First-principles data

* Hf5Te4 (I4/m), Sc substituting for Hf (13-fold site), 1 in 15: PBEsol density of states within about 0.4 eV of the Fermi level 0.589 states/eV per atom
* Co3Mn (P-6m2), neutral Co-on-Mn antisite defect, 36-atom simulation cell: PBEsol (remark: doubtful) mean outward shift of the defect site's first shell of neighbours 0.003 Å, largest shift of a host atom 0.010 Å
* MnLaSi (P4/nmm), (1 0 0) face, 8.0 Å thick layer: PBEsol net moment 0.34 μB per atom
* LiAgPb2Cl6 (R3), neutral O interstitial, 40-atom cell: HSE06 calculated widest gap near the Fermi level 4.110 eV, calculated gap between filled and empty levels 4.110 eV